Computed values

Mn3Fe2Pt in P3m1 by DFT-HSE06 (remark: not the ground state) → calculated bandgap 0.00 eV